{"formula": "amorphous InGaZnO4 (cooled at 3 K/ps)", "case": "Zn atom (neighbours O at 1.87, 1.89, 2.13 and 2.18 Å; nearest metal Zn at 2.85 Å; 2.38 Å from the defect) at an O vacancy (charge +2; the missing O was bonded to 1 In, 2 Ga and 1 Zn; nearest metals In at 2.2 Å, Zn at 2.4 Å, Ga at 2.5 Å, Ga at 2.8 Å and In at 3.1 Å)", "xc": "DFT (r2SCAN)", "remark": "not checked against measurements; a learned potential made the glass; without the cell's charged background, about 0.2 eV higher per unit of positive charge; with the core hole its sign may differ", "initial-state ΔBE(Zn 1s) vs. the Zn mean in the defect-free film [eV]": 0.73, "initial-state Zn 1s core-level shift (CLS) from the same atom's binding energy in the pristine structure [eV]": 0.74}